Calculated properties

[PBEsol] Bi3SbO2Se4 in Cm, monoclinic: average volume per atom = 23.9 A^3/atom